Simulation summary

Calculations on Ge5Sn (Imm2) with PBE yield a density of 5.161 g/cm³, a mean distance to the nearest neighbour of 2.524 Å, a lattice constant a of 4.177 Å, a lattice constant b of 12.54 Å, a lattice constant c of 5.921 Å and a mean distance from the Sn site to its 4 nearest neighbours of 2.662 Å.
Calculations on rhombohedral SnZnSeTe (No. 160) with PBEsol yield a density of 6.668 g/cm³, a mean distance to the nearest neighbour of 2.810 Å, a lattice constant a of 4.080 Å, a lattice constant c of 20.24 Å and a mean distance from the Zn site to its 6 nearest neighbours of 2.787 Å.
With PBE, we obtain for AuB3P3 (Pm) a density of 4.611 g/cm³, a mean distance to the nearest neighbour of 1.854 Å, a lattice constant a of 5.653 Å, a lattice constant b of 4.159 Å, a lattice constant c of 5.687 Å and a β of the conventional cell of 119.8 °.
Calculations on trigonal NiCrSe2 (No. 164) with PBEsol yield a density of 7.173 g/cm³, a mean distance to the nearest neighbour of 2.488 Å, a lattice constant a of 3.595 Å, a lattice constant c of 5.555 Å and a mean distance from the Cr site to its 8 nearest neighbours of 2.583 Å.